DFT results

| Crystal | Theory | Transition-state Al–O bond length for the bond being broken [Å] | Imaginary frequency of the transition state (magnitude, rigid slab) [cm⁻¹] | Transition-state net Bader charge of the adsorbate [e] | ZPE correction to the forward barrier [eV] |
|---|---|---|---|---|---|
| the reaction Al(C2H5)2(CH3O)* → Al(C2H5)2* + CH3O* on Al-terminated Al3Ta(110) | rev-vdW-DF2 | 2.61 | 39 | -1.02 | -0.03 |